Calculated properties

HgBeTe2 (#122), carriers: electrons by a model fitted to full electron-phonon transport (PBEsol, on bands fitted to HSE06's, with spin-orbit coupling) -> maximum n-type power factor (direction-averaged, from a model fitted to full matrix elements) 11 μW/(cm K²)
AgZn2GaSe4 (#121), carriers: electrons by a model fitted to full electron-phonon transport (PBEsol, on bands fitted to HSE06's) -> maximum n-type power factor (direction-averaged, from a model fitted to full matrix elements) 7.1 μW/(cm K²)
Ba2AgScO4 (P4/mmm) by a model fitted to full electron-phonon transport (PBEsol, on bands fitted to HSE06's, with spin-orbit coupling) -> maximum n-type power factor (direction-averaged, from a model fitted to full matrix elements) 4.6 μW/(cm K²)
KSnSb (#186), carriers: electrons by a model fitted to full electron-phonon transport (PBEsol, on bands fitted to HSE06's, with spin-orbit coupling) -> maximum n-type power factor (direction-averaged, from a model fitted to full matrix elements) 40 μW/(cm K²)
BiSbS3 (#62) by a model fitted to full electron-phonon transport (PBEsol, on bands fitted to HSE06's, with spin-orbit coupling) -> maximum n-type power factor (direction-averaged, from a model fitted to full matrix elements) 4.1 μW/(cm K²)
zinc-blende Sn0.5Si0.5, carriers: both by a model fitted to full electron-phonon transport (PBEsol, on bands fitted to HSE06's, with spin-orbit coupling) (remark: not converged) -> maximum n-type power factor (direction-averaged, from a model fitted to full matrix elements) 82 μW/(cm K²)
K2PtH4 (#123), carriers: electrons by a model fitted to full electron-phonon transport (PBEsol, on bands fitted to HSE06's, with spin-orbit coupling) -> maximum n-type power factor (direction-averaged, from a model fitted to full matrix elements) 3.5 μW/(cm K²)
AlSi7C7N (R3m), carriers: electrons by a model fitted to full electron-phonon transport (PBEsol, on bands fitted to HSE06's) -> maximum n-type power factor (direction-averaged, from a model fitted to full matrix elements) 46 μW/(cm K²)
TlNdS2 (#166), carriers: electrons by a model fitted to full electron-phonon transport (PBEsol, on bands fitted to HSE06's) -> maximum n-type power factor (direction-averaged, from a model fitted to full matrix elements) 13 μW/(cm K²)
B3 beryllium telluride, carriers: electrons by a model fitted to full electron-phonon transport (PBEsol, on bands fitted to HSE06's) -> maximum n-type power factor (direction-averaged, from a model fitted to full matrix elements) 40 μW/(cm K²)
AlSiCN (P3m1), carriers: electrons by a model fitted to full electron-phonon transport (PBEsol, on bands fitted to HSE06's) -> maximum n-type power factor (direction-averaged, from a model fitted to full matrix elements) 39 μW/(cm K²)
cubic boron arsenide, carriers: both by a model fitted to full electron-phonon transport (PBEsol, on bands fitted to HSE06's, with spin-orbit coupling) -> maximum n-type power factor (direction-averaged, from a model fitted to full matrix elements) 180 μW/(cm K²), optimal orientation-averaged p-type S²σ from a model fitted to full e-ph matrix elements 100 μW/(cm K²)
alpha-tin selenide, carriers: electrons by a model fitted to full electron-phonon transport (PBEsol, on bands fitted to HSE06's, with spin-orbit coupling) -> maximum n-type power factor (direction-averaged, from a model fitted to full matrix elements) 11 μW/(cm K²)